Formula, Space group, Functional, V/N [A^3/atom]
Zn8Ti7TcN16, P1, DFT-r2SCAN, 12.0